homogeneous gas reaction in which YCl3 and Zn(C2H5)2 swap ligands to yield Y(C2H5)Cl2 and Zn(C2H5)Cl | collision-limit rate theory on ωB97M-V//ωB97X-D3(BJ) (remark: not checked against measurements; no saddle was found, and the real rate may be far lower) | log10 P_rxn per collision (upper limit, 100 °C, high-P limit) -8.1 | log10 P_rxn per collision (upper limit, 200 °C, high-P limit) -6.3 | log10 P_rxn per collision (upper limit, 300 °C, high-P limit) -5.1 | log10 P_rxn per collision (upper limit, 400 °C, high-P limit) -4.3
HZO (Pc), Al–Al complex (Al_Hf–Al_Hf), polar orthorhombic phase, Hf and Zr in alternate (001) planes, charge -1, spin 1/2, about C1 symmetry, nucleus: O with 1 Al at 1.86 Å and 1 Zr at 2.22 Å, with the most spin | PBEsol on HSE06 geometries (remark: this charge is never the stable one) | ¹⁷O A_iso -27.6 MHz | ¹⁷O anisotropic hfi parameter (A∥ − a)/2 -91.8 MHz | quadrupolar coupling constant χ of oxygen-17 -9.20 MHz | spin density integrated over the atom's Voronoi cell 0.601 electrons
TS3 for H2SO4-assisted Si–N hydrolysis of SiF3-NHSiH3 (Si3N4 cluster model) in water, 3 further explicit waters, etchant at 1 mol/L, its parts already together, associative path; at this point: Si-O forms and H transfer | ωB97M-V/SMD//B3LYP-D4 | Si-N Wiberg bond order (bond to the leaving group) 0.47 | intrinsic atomic orbital partial charge on the central silicon atom 2.00 e | q_IAO(leaving N) -0.94 e | Wiberg bond order (WBO) of the forming silicon–oxygen bond 0.05
reaction Al(C2H5)(Cp)* → Al(Cp)* + C2H5* on Al-terminated NiAl(100) | rev-vdW-DF2 (remark: this method puts whole depositions too far uphill; an adsorbate's ring lies on the surface, and has nearly left its metal) | ΔE_r (each adsorbed species calculated separately) -0.41 eV